formula  symmetry  theory  remark  alloy formation enthalpy from the P63/mmc parent compounds SiO2 and SnO2 [meV/atom]
SnSiO4  P63mc  hybrid DFT (HSE06)  doubtful: the cell and its end members may not have kept one structure  14.69
Sn3SiO8  P3m1  rigid-ion Morse (force field)  doubtful: the cell and its end members may not have kept one structure  41.23
SnSi3O8  P3m1  MACE-MPA-0 (machine-learned potential)  doubtful: the cell and its end members may not have kept one structure  67.38